First-principles data

Task: estimate the HSE06 result for N substituting for C (next to 1 Ti and 3 W) in WTiSiC3 in P3m1 (1 in 12).
Answer: energy of substitution -1.77 eV

Task: estimate the SG4 result for the tetragonal WRh2(001) surface in I41/amd (5.7 Å thick film).
Answer: theoretical energy gap 0.00 eV

Task: estimate the PBEsol result for the rhombohedral Ag3Cu2Al2(11-20) surface in R3m (7.0 Å thick film).
Answer: work function Φ 4.33 eV

Task: estimate the r2SCAN result for a neutral vacant Bi site (Va_Bi) (site 2 of 4) in trigonal Bi4Sb2Se3Te6 in P3m1 (45-atom host supercell, chemical potentials taken from the elemental phases) (remark: doubtful: it includes the strain energy of another functional's geometry).
Answer: defect formation energy 2.90 eV

Q: What does PBEsol give for a neutral vacant Pt site (Va_Pt) in tetragonal La2PtZn3Ga4 in P-4m2 (40-atom simulation cell)?
A: The electronic DOS in a window of about ±0.4 eV centered on the Fermi energy is 0.450 states/eV per atom.

Q: What does HSE06 give for Se substituting for As in RbNaPtAs2 in Cmcm (1 in 16)?
A: The energy of substitution is 0.07 eV.

Task: estimate the r2SCAN result for a neutral interstitial B atom (B_i) in hexagonal WMo2C3 in P-62m (36-atom simulation cell).
Answer: electronic DOS in a window of about ±0.4 eV centered on the Fermi energy 0.150 states/eV per atom

Q: What does HSE06 give for neutral antisite Ag on the As sublattice (Ag_As) in rhombohedral AgAsO3 in R-3 (30-atom host supercell, chemical potentials taken from the elemental phases) (remark: doubtful: it includes the strain energy of another functional's geometry)?
A: The defect formation energy is 7.44 eV.

Q: What does MACE-MPA-0 (machine-learned potential) give for cubic TaMnCo2 in Fm-3m (remark: without LO-TO splitting)?
A: The highest phonon wavenumber at q = 0 (without LO–TO splitting) is 217 1/cm.

Q: What does PBEsol give for a neutral H interstitial in Zr2TaMoC4 in P1 (32-atom cell)?
A: The electronic DOS in a window of about ±0.4 eV centered on the Fermi energy is 0.312 states/eV per atom.

Q: What does PBEsol give for a neutral vacant Y site (Va_Y) in cubic MgY3N in Pm-3m (40-atom simulation cell)?
A: The electronic DOS in a window of about ±0.4 eV centered on the Fermi energy is 0.879 states/eV per atom.

Q: What does r2SCAN+D3(BJ) give for a neutral vacant Ga site (Va_Ga) (site 2 of 2) in trigonal In5Ga2AlN8 in P3m1 (48-atom simulation cell)?
A: The theoretical HOMO-LUMO gap is 0.047 eV.

Task: estimate the r2SCAN+D3(BJ) result for monoclinic TiHf2PtSe8 in P2/m.
Answer: formation enthalpy -1.16 eV per atom

Task: estimate the HSE06 result for a neutral N vacancy (site 5 of 6) in Zr4TiNbN6 in P3m1 (48-atom cell, from the pure elements) (remark: doubtful: it includes the strain energy of another functional's geometry).
Answer: defect formation energy 2.19 eV

Task: estimate the LDA result for P substituting for S in Mg2CuGaS4 in I-42m (1 in 16).
Answer: total magnetic moment per cell 0.973 μ_B and maximum site-projected spin moment 0.393 μ_B

Q: What does r2SCAN give for Zr at the Ti position (Zr_Ti) (site 4 of 4) in tetragonal Hf3Ti4N7 in I4mm (with 12.5% zirconium)?
A: The cell length a is 3.118 Å, the c-axis lattice parameter is 30.81 Å, the average distance from the dopant site to its 6 nearest neighbors is 2.239 Å and the atomic volume change ΔΩ/Ω_0 is 1.608 %.